First-principles data

* YPt2Ge in P6_3/mmc, (10-10) surface plane, thickness t = 15.0 Å: r2SCAN+SOC computed band gap 0.00 eV
* beta-Sr2SiO4 in P2_1/c, Ru-on-Si substitution, on 1 of 4 sublattice sites: DFT-HSE06 computed energy gap between occupied and unoccupied states 2.692 eV
* Ba2GeO4 in P21/m: MACE-MPA-0 (machine-learned potential) bulk elastic modulus 42 GPa
* Mg2TiO4 in P4_122, Sb-on-Mg substitution (4-fold site), on 1 of 8 sublattice sites: mTASK total magnetic moment per cell 1 Bohr magnetons, largest local spin magnetic moment μ_spin 0.451 Bohr magnetons
* Zr2N2Se in P6_3/mmc: DFT-HSE06 computed width of the largest electronic gap close to EF 1.170 eV, computed energy gap between occupied and unoccupied states 1.170 eV
* CuNbO3 in R-3: AM05 conduction-band effective mass 2.38 mₑ
* CaPtSn in P-62m: PET-OMat-S (machine-learned potential) E_f -0.90 eV atom⁻¹
* CrB-type ScSi, Ir-on-Si substitution, on 1 of 14 sublattice sites: MS1 (remark: doubtful: it includes the strain energy of another functional's geometry) substitution energy E_sub -0.05 eV